At the DFT (PBEsol) level, F migration by the interstitial mechanism in Nb (Im-3m) (path: the lowest for long-range travel) (remark: this method makes the host too soft in shear; an unconfirmed saddle; this method missed its lab check) shows a dE_m/dε for in-plane biaxial strain, (110) plane (ε > 0 in tension, min. over orientations) of -19 meV/%, a maximum ∂E$_{m}$/∂ε$_{biax}$ over orientations, (110) plane, tensile strain positive of 10 meV/%, a min. dE_m/dε over orientations (uniaxial stress ∥ [100], tensile ε > 0) of -16 meV/% and a maximum strain derivative of the migration barrier over orientations, uniaxial stress along [100] (tensile strain positive) of 14 meV/%.